* ordered Hf0.125Ti0.875Si in Pm, No. 6: optB86b-vdW electronic DOS in a window of about ±0.4 eV centered on the Fermi energy 0.407 states/eV per atom
* ordered PtSe0.5S0.5Te in P3m1, No. 156: r2SCAN meta-GGA (remark: doubtful: it includes the strain energy of another functional's geometry) PtSTe–PtSeTe mixing energy (P-3m1 endmembers as reference) 1.981 meV per atom
* ScLi in C2/m, No. 12: DFT (PBEsol) ρ 2.079 g/cm³, average nearest-neighbor distance ⟨d_NN⟩ 2.859 Å, a-axis lattice constant 10.57 Å, lattice parameter b 3.200 Å, c-axis lattice parameter 5.217 Å, angle β between the conventional lattice vectors a and c 110.1 degrees
* CuNi7 in Fm-3m, Zn substituting for Ni (next to 12 Ni), 1 in 28: MACE-MPA-0 (machine-learned potential) substitution energy E_sub -0.4 eV
* RbCsFCl in P4mm, No. 99, (1 1 0) surface plane, 12.6-Å-thick slab: HSE03 EA 1.1 eV
* HgSnSe2 in Cm, No. 8: PBE+D3(BJ) V/N 26 A^3/atom
* ordered Mg0.5Zn0.5SnO3 in R3, No. 146: DFT (PBEsol) reciprocal of the direction-averaged inverse hole effective mass 2.050 mₑ, G_H 65.81 GPa, isotropic Young's modulus in the Voigt–Reuss–Hill (VRH) scheme 173.1 GPa, largest normal-mode wavenumber at the simulation cell's Brillouin-zone center 613.0 cm^-1, ZnSnO3–MgSnO3 mixing energy (R-3 endmembers as reference) -2.437 meV per atom
* Sc2AgNaTe2Se2 in P4/mmm, No. 123: PET-MAD-S 1.6 (machine-learned potential) V/N 24 A^3/atom
* Ga2Al2As3Sb in R3m: DFT (PBE) frequency of the lowest Γ-point optical mode (negative values denote imaginary frequencies) 44.74 cm^-1
* Co3Ti3Si2Ge in P-6, No. 174: PET-OMat-S (machine-learned potential) polycrystalline transverse sound velocity 3.744 km s⁻¹, Debye temperature from elastic wave velocities 525.4 K
* SnTiS2Te2 in P3m1, No. 156, neutral point defect V_{S} (next to 3 Ti), 24-atom host supercell: r2SCAN+D3(BJ) electronic DOS in a window of about ±0.4 eV centered on the Fermi energy 0.451 states/eV per atom
* V2Mn2O7 in C2/m, No. 12: r2SCAN meta-GGA (remark: doubtful: it includes the strain energy of another functional's geometry) formation energy from the elements -2.4 eV per atom
* 3R-NbS2 in R3m, No. 160, freestanding sheet, N = 5 layers: rVV10 (remark: doubtful: the result may have an error that comes from the set-up or the analysis) cleaving energy 0.5 J/m2
* Sn2ZnNa6 in C2/m, No. 12, (0 1 0) surface plane, 5.4-Å-thick slab: r2SCAN meta-GGA (remark: doubtful: it includes the strain energy of another functional's geometry) surface energy σ 0.3 J/m2
* Nb, neutral point defect N_{i}, 32-atom host supercell: DFT (PBEsol) electronic DOS in a window of about ±0.4 eV centered on the Fermi energy 1.122 states/eV per atom
* ordered In0.5Al0.5P0.5Sb0.5 in R3m, No. 160, (11-20) surface plane, 10.8-Å-thick slab: r2SCAN meta-GGA ionization potential 5.2 eV